First-principles data

monoclinic RuSi7Ge8 (Cm), close pair by r2SCAN -> minimum distance between the two ruthenium atoms 3.866 Å